{"formula": "Li3Ni4O8", "sg": "C2/m", "xc": "r²SCAN+U", "net magnetic moment μ [μB/atom]": 0.1}
{"formula": "LiEuCl₃", "sg": "Pnma", "xc": "r2SCAN meta-GGA", "volume per atom [Å³ per atom]": 22}
{"formula": "Lu₂Mn₂O₅", "sg": "Cmcm", "xc": "r²SCAN+U", "formation energy per atom [eV atom⁻¹]": -3.0}
{"formula": "La₂CuFeO₆", "sg": "P2₁/c", "xc": "r2SCAN meta-GGA", "site magnetic moment (max.) [Bohr magnetons]": 3.61, "μ_0M [T]": 0.00, "energy of the lowest non-ferromagnetic order relative to the ferromagnetic state [meV per magnetic atom]": -63}
{"formula": "Mg₂Ta₂Ru₃Pt", "sg": "Pn-3m", "xc": "GGA-PBE", "calculated E_g [eV]": 0.0}
{"formula": "RaMnO₂", "sg": "Cmcm", "xc": "r²SCANh", "r²SCANh bandgap E_g [eV]": 0.92, "minimum direct gap minus fundamental gap from r2SCANh [eV]": 0.00}
{"formula": "Li₂BeCl₄", "sg": "P-42m", "xc": "r²SCANh", "volume per atom [Å³ per atom]": 21}
{"formula": "CuZnBS₃", "sg": "Cc", "xc": "HSE06 hybrid DFT", "calculated E_g [eV]": 3.2}
{"formula": "TlAg₅Se₃", "sg": "P4/nbm", "xc": "HSE06 hybrid DFT", "calculated smallest direct gap [eV]": 0.58}
{"formula": "Bi₂CuO₄", "sg": "C2/c", "observed": "Bi2CuO4 (P4/ncc): ordered moment = 0.63 μB (for Cu, very low temperature)", "xc": "r2SCAN meta-GGA", "site magnetic moment (max.) [Bohr magnetons]": 0.62, "μ_0M [T]": 0.00, "energy of the lowest non-ferromagnetic order relative to the ferromagnetic state [meV per magnetic atom]": -10}
{"formula": "BPO₄", "sg": "F-43m", "xc": "r2SCAN meta-GGA", "net magnetic moment μ [μB/atom]": 0.0}
{"formula": "VW₂CrB₆", "sg": "Amm2", "xc": "r2SCAN meta-GGA", "shear modulus G [GPa]": 207, "Young's modulus (Y) [GPa]": 504}
{"formula": "CsMnAlF₆", "sg": "Imma", "xc": "r²SCAN+U", "site magnetic moment (max.) [Bohr magnetons]": 4.23, "μ_0M [T]": 0.00, "energy of the lowest non-ferromagnetic order relative to the ferromagnetic state [meV per magnetic atom]": -7}
{"formula": "Cu₂(SO₄)₃", "sg": "R-3", "xc": "r2SCAN meta-GGA", "site magnetic moment (max.) [Bohr magnetons]": 1.04, "μ_0M [T]": 0.23, "energy of the lowest non-ferromagnetic order relative to the ferromagnetic state [meV per magnetic atom]": 8.2}
{"formula": "LaRhIn₄", "sg": "Pmma", "xc": "r2SCAN meta-GGA", "volume per atom [Å³ per atom]": 23}
{"formula": "Zn2BeMnTe4", "sg": "I-42m", "xc": "r²SCAN+rVV10", "ρ_calc [g/cm3]": 5.36, "formation energy ΔE_cp relative to the most competing phases [meV atom⁻¹]": 20, "cohesive energy per atom [eV atom⁻¹]": 3.09}